Task: estimate the DFT-PBEsol result for cubic RuPdSb [F-43m, cubic].
Answer: ν (Hill average) 0.364, vL (polycrystal) 4.822 km/s, transverse elastic wave velocity in the polycrystal 2.227 km/s and Debye temperature ΘD from the average sound velocity 284.1 K

Task: estimate the HSEsol result for Zr2Ni2Sn [P42/mnm].
Answer: D(E) averaged from about 0.4 eV below to about 0.4 eV above EF 0.385 states/eV per atom